First-principles data

Within DFT (r2SCAN), Pb2AlTaO6 (Fm-3m) (at 1.5 GPa) is found to have a volume of 12.0 Å³ per atom.

Within DFT (r2SCAN), PtSSe (P3m1) (remark: doubtful: it includes the strain energy of another functional's geometry) is found to have an energy of mixing ΔE_mix (reference states: PtS₂ and PtSe₂, both in space group P3̄m1) of 12.68 meV per atom.

SbScSe₃ (P2₁/m) was studied in DFT (LDA), where its calculated E_g equals 0.47 eV.

magnesium mercury zinc telluride (Mg₂Hg₂Zn₃Te₇) (R3m) was studied in DFT (PBEsol), where its lowest optical phonon frequency at Γ (imaginary shown as negative) equals 14.26 cm^-1.

AlAsGa₂N₂ (P3m1) was studied in DFT (PBEsol) (remark: without LO-TO splitting), where its highest phonon wavenumber at q = 0 (without LO–TO splitting) equals 642 cm^-1.

ZrTi₅Sn₂ intermetallic (I4/mmm) was studied in OFR2, where its calculated E_g equals 0.00 eV.

Within DFT (LDA), molybdenum tin sulfide (MoSnS₄) (I4̄) is found to have a volume of 25.4 Å³ per atom.

Ag₂BeGeTe₄ (I4̄2m) was studied in hybrid DFT (HSE06), where its E_f equals -0.19 eV per atom.